Task: estimate the HSE06@PBE result for the monoclinic GaAlS₃ (010) surface in C2/m, No. 12 (film 5.4 angstroms in thickness) (remark: doubtful: the cells may differ in a second way, such as a distortion that only some of them made, so their differences needn't come from the stated change).
Answer: E_vac − E_CBM 3.8 eV

Q: What does LDA give for the rocksalt lead monotelluride (110) surface (film 18.2 angstroms in thickness)?
A: The E_vac − E_CBM is 4.3 eV.
In experiments on PbTe (Fm-3m), the electron affinity is 4.6 eV.

Task: estimate the HSE06@PBE result for the monoclinic Al₅InP₃As₃ (010) surface in Cm, No. 8 (film 17.9 angstroms in thickness).
Answer: E_vac − E_CBM 4.1 eV

Q: What does PW91 give for the orthorhombic AlBN₂ (010) surface in Pmc2₁, No. 26 (film 10.0 angstroms in thickness)?
A: The E_vac − E_CBM is 3.2 eV.